First-principles data

When the (11-20) surface of TiMoN2 (P-6m2) (8.6 Å film) is calculated with PBE, the surface energy γ is 2.54 J/m².
When a (001)-oriented tetragonal TaSi2 surface (I4/mmm, tetragonal) (8.2 Å thick layer) is calculated with r2SCAN (remark: doubtful: it includes the strain energy of another functional's geometry), the surface energy γ is 2.00 J/m².
We ran LDA on a (11-20)-oriented hexagonal BeZrSi surface (P6_3/mmc, hexagonal) (9.3 Å thick layer) (remark: doubtful: it includes the strain energy of another functional's geometry) and found that its surface energy γ is 2.82 J/m².
When the (11-20) surface of InBPAs (P3m1) (5.6 Å film) is calculated with PBEsol, the surface energy γ is 0.46 J/m².
We ran r2SCAN on the (010) surface of MoGe2 (Pnma) (3.5 Å film) (remark: doubtful: it includes the strain energy of another functional's geometry) and found that its surface energy γ is 1.74 J/m².
We ran PBEsol on the (100) surface of YFeNiSi2 (I-4m2) (3.8 Å film) (remark: doubtful) and found that its surface energy γ is 2.20 J/m².
We ran r2SCAN on a (11-20)-oriented trigonal AlB2P2As surface (P3m1, trigonal) (6.7 Å thick layer) (remark: doubtful: it includes the strain energy of another functional's geometry) and found that its surface energy γ is 0.69 J/m².
We ran PBEsol on a (001)-oriented surface of keatite (SiO2) (4.6 Å thick layer) and found that its surface energy γ is 1.46 J/m². Experimentally, SiO2 (phase not stated) has a mean surface energy of 0.287 J/m² (surface free energy in vacuo).
When a (11-20)-oriented alpha-AlLiO2 surface (R-3m, rhombohedral) (7.1 Å thick layer) is calculated with PBE, the surface energy γ is 1.99 J/m².
We ran EAM (force field) on a (001)-oriented tetragonal Co2Fe surface (I4/mmm, tetragonal) (15.9 Å thick layer) and found that its surface energy γ is 2.00 J/m².
We ran rSCAN on a (100)-oriented t-HfO2 surface (5.3 Å thick layer) (remark: doubtful: it includes the strain energy of another functional's geometry) and found that its surface energy γ is 2.02 J/m².
We ran PBEsol on a (10-10)-oriented wurtzite GaAs surface (10.4 Å thick layer) and found that its surface energy γ is 0.58 J/m². As measured, GaAs (F-43m) has a surface energy of 0.73 J/m² (single crystal, (110) face, indentation bend fracture).
We ran PET-OMAD-S (machine-learned potential) on a (110)-oriented NaCl-type InP surface (7.8 Å thick layer) and found that its surface energy γ is 0.74 J/m². Experiment gives InP (F-43m) a surface energy of 0.86 J/m² (single crystal, (110) face, indentation bend fracture).
We ran MACE-MPA-0 (machine-learned potential) on a (110)-oriented tetragonal MoWN surface (I4_1md, tetragonal) (4.5 Å thick layer) and found that its surface energy γ is 2.27 J/m².
We ran PBE on the (100) surface of CoNiCu (C2/m) (12.2 Å film) (remark: doubtful: it includes the strain energy of another functional's geometry) and found that its surface energy γ is 2.13 J/m².
We ran PBE on a (111)-oriented cubic Ag3Hg surface (Pm-3m, cubic) (9.4 Å thick layer) (remark: doubtful: it includes the strain energy of another functional's geometry) and found that its surface energy γ is 0.46 J/m².